DFT results

compound & space group & case & method & VBM depth below vacuum [eV] \\
\hline
orthorhombic Cs₂Zn(N₃)₄ & No. 29 & (010) slab, top layer Cs (out of Cs₂N₂), then a half layer of N, a half layer of N, a half layer of N, CsN₂ (out of Cs₂N₂) and N, from the bulk band edges & DFT-HSE06 & 5.22 \\
trigonal SrSiTeO₆ & No. 149 & (112̄2) slab, top layer O, then O, from the bulk band edges & DFT-HSE06 & 8.39 \\
triclinic lithium copper tungsten oxide Li₂CuW₂O₈ & No. 2 & (21̄0) slab, top layer O (out of CuO₄), then Li (out of LiO₂), 2 O (out of LiO₂), W, CuO₃ (out of CuO₄) and W, from the bulk band edges & DFT-HSE06 & 8.46 \\
monoclinic barium tin oxide BaSn₂O₃ & No. 15 & (010) slab, top layer Ba, then O, from the bulk band edges & DFT-HSE06 & 2.13 \\
monoclinic Ag₂ZnSiO₄ & No. 7 & (011) slab, top layer a half layer of Ag, then ZnO, from the bulk band edges & DFT-r2SCAN & 6.37 \\
monoclinic Cd₃Se₂S & No. 9 & (010) slab, top layer Cd₂SeS, then Cd₂Se₂, from the bulk band edges & r2SCAN+rVV10 & 6.05 \\
trigonal barium hafnium tin oxide Ba₃HfSn₂O₉ & No. 164 & (011̄1) slab, top layer Ba₃O₃, then HfSn₂O₆, from the bulk band edges & DFT-r2SCAN & 4.04 \\
Ag2CdSnSe4 & I-42m & (103) surface, ending in Se over Sn, from the bulk band edges & r2SCAN+rVV10 & 5.52 \\